compound  case  method  remark  result
SiCl₃N(C(CH₃)(NCH(CH₃)₂))(CH(CH₃)₂)(ad) on the (110) face of CoSi₂ ending in a mixed Co–Si layer  -  RPBE//rev-vdW-DF2  the same calculation in rev-vdW-DF2 missed its lab check; a lower, chelated state may have been missed  energy of adsorption (negative = exothermic) 1.10 eV; formation energy, gas references CH₄, NH₃, SiH₄, HCl and H₂ 7.23 eV
HCl* on diamond(100)-2×1 with singly H-terminated dimer atoms  coverage 0.99 per nm², intact  HSE06-D3//r²SCAN+rVV10  not checked against measurements  adsorption energy, defined as E(adsorbate/surface) − E(surface) − E(free adsorbate) -0.17 eV
AlCl3 adsorbed on bare bixbyite In2O3(111)  coverage 0.56 per nm², intact  ωB97M-V//r²SCAN+rVV10  not checked against measurements; counts from the monomer, though the vapour can be largely dimers  adsorption energy, defined as E(adsorbate/surface) − E(surface) − E(free adsorbate) -3.45 eV
WOCl₄ on a Si(100)-(2×1) slab whose dimers each hold one OH and one H, with all OH on the same side of the row  coverage 0.85 per nm², intact  RPBE-D3//r²SCAN+rVV10  not checked against measurements; the gap nearly closes, so it's sensitive to the cell and method  adsorption energy, defined as E(adsorbate/surface) − E(surface) − E(free adsorbate) -1.01 eV
1,2,4-triazole adsorbed on TiN(111), with a full layer of O in the places of the next N, and H on one O in three  coverage 1.08 per nm², intact  rev-vdW-DF2  not checked against measurements; an idealized termination  adsorption energy, defined as E(adsorbate/surface) − E(surface) − E(free adsorbate) -0.90 eV
adsorbed CF₂O on W(110)  -  r²SCAN+rVV10//rev-vdW-DF2  the same calculation in rev-vdW-DF2 missed its lab check; some starts fell apart, so it may be short-lived  energy of adsorption (negative = exothermic) -1.62 eV; formation energy w.r.t. H₂O(g) + CH₄(g) + HF(g) + H₂(g) 1.39 eV
acetone adsorbed on bare monoclinic HfO2(-111)  coverage 0.76 per nm², intact  r²SCAN+rVV10  a bond of the surface opens  adsorption energy, defined as E(adsorbate/surface) − E(surface) − E(free adsorbate) -1.75 eV
MoCl₅ adsorbed on OH-terminated amorphous Al₂O₃ (7.2 OH nm⁻²)  coverage 0.90 per nm², intact  r²SCAN+rVV10  not checked against measurements; one small patch, and a learned potential made the glass; the surface is metastable, as it has a lower form  adsorption energy, defined as E(adsorbate/surface) − E(surface) − E(free adsorbate) -1.96 eV
HNMe2 adsorbed on Si0.5Ge0.5(100)-(2×1), with one H on each dimer atom  coverage 0.82 per nm², intact  ωB97M-V//r²SCAN+rVV10  not checked against measurements; one random arrangement of the alloy  adsorption energy, defined as E(adsorbate/surface) − E(surface) − E(free adsorbate) -0.38 eV
Ni(PF₃)₄ on the Al/Ni-terminated (110) surface of NiAl at an initial Al(CH₃) coverage of 4.9 nm⁻²  1.64 nm² cell  rev-vdW-DF2  this method missed its lab check on clean surfaces  energy of adsorption (negative = exothermic) -0.64 eV; ΔΔE_ads vs. clean surface (positive = weaker binding) -0.20 eV
ZnEt2 adsorbed on fluorinated β-Ga2O3(010), with 2.9 terminal F and 8.7 bridging F per nm²  coverage 0.73 per nm², intact  rev-vdW-DF2//r²SCAN+rVV10  not checked against measurements; the surface is metastable, as it has a lower form; at best metastable, as a reacted form is lower in r2SCAN+rVV10; a bond of the surface opens  adsorption energy, defined as E(adsorbate/surface) − E(surface) − E(free adsorbate) -1.02 eV
MoCl₅ on the bare (101) surface of anatase TiO₂  coverage 0.86 per nm², intact  HSE06-D3//r²SCAN+rVV10  not checked against measurements  adsorption energy, defined as E(adsorbate/surface) − E(surface) − E(free adsorbate) -2.40 eV
SiH2(NHtBu)2 adsorbed on bare InP(110)  coverage 0.68 per nm², intact  ωB97M-V//r²SCAN+rVV10  the same calculation in r2SCAN+rVV10 missed its lab check  adsorption energy, defined as E(adsorbate/surface) − E(surface) − E(free adsorbate) -1.48 eV
benzene adsorbed on Ru(0001), with a quarter layer of O in hcp hollows (2×2)  coverage 0.99 per nm², intact  r²SCAN+rVV10  not checked against measurements  adsorption energy, defined as E(adsorbate/surface) − E(surface) − E(free adsorbate) -1.16 eV
atomic N adsorbed on α-cristobalite SiO2(101) with 4.9 single silanols per nm²  coverage 0.61 per nm²  RPBE-D3//r²SCAN+rVV10  the same calculation in r2SCAN+rVV10 missed its lab check; at best metastable, as a reacted form is lower in r2SCAN+rVV10; a bond of the surface opens  adsorption energy, defined as E(adsorbate/surface) − E(surface) − E(free adsorbate) -0.49 eV; adsorption energy referenced to half a gas-phase N₂ molecule 4.57 eV
Al(acac)(CH₃)₂(ads) on Co(0001)  acac: acetylacetonate  RPBE//rev-vdW-DF2  the same calculation in rev-vdW-DF2 missed its lab check  energy of adsorption (negative = exothermic) 1.32 eV; energy of formation from Al(s), CH₄(g), H₂O(g) and H₂(g) 7.11 eV